DFT results

BSeBr (space group Pnma) by r2SCAN+rVV10 → magnetic moment per atom 0.00 μ_B/atom
Lu3YOs2 (space group P4/mmm) by r2SCAN (remark: the magnetic order is undecided) → magnetic moment per atom 0.03 μ_B/atom